Calculated properties

Nb3VPt4Si4 [Pm]; r2SCAN meta-GGA; near-Fermi-level density of states (DOS, window half-width ≈ 0.4 eV): 0.530 states/eV per atom; spin polarisation in the vicinity of the Fermi level: 11.27 %; maximum local spin moment: 1.845 Bohr magnetons
V2OH2F2 [C2/c, #15]; DFT (PBEsol); net magnetization: 0.57 μB/atom